acetic acid adsorbed on bare ZrN(100), coverage 0.73 per nm², intact by rev-vdW-DF2 (remark: at best metastable, as a reacted form is lower in r2SCAN+rVV10) → shortest O_ads–Zr_surf bond distance 2.08 Å